When Ga8In4AsPSb10 (#8) is calculated with DFT-HSE06, the calculated VBM–CBM gap is 0.0 eV. We ran HISS on Zr2OsCo (#166) (-3% biaxial strain in the (110) plane) (remark: not the ground state) and found that its calculated VBM–CBM gap is 0.0 eV. We ran TPSS on HfO2 (#61) and found that its calculated VBM–CBM gap is 4.4 eV. As measured, HfO2 (monoclinic, P21/c) has a band gap of 6.0 eV (approximate). When Ga6NP4As (#156) (at 5 GPa) is calculated with optPBE-vdW, the calculated VBM–CBM gap is 0.0 eV. When CaCdAs (C2/m) is calculated with DFT (LDA), the calculated VBM–CBM gap is 0.6 eV. When ullmannite-type IrBiSe (+1.6% uniaxial strain along [111], other dimensions held) is calculated with GLLB-SC, the calculated VBM–CBM gap is 0.7 eV. When Pt7Cu (Fm-3m) (at 2.5 GPa) is calculated with DFT-PBEsol, the calculated VBM–CBM gap is 0.0 eV. We ran DFT-HSE06 on La2WO6 (#12) and found that its calculated VBM–CBM gap is 3.1 eV.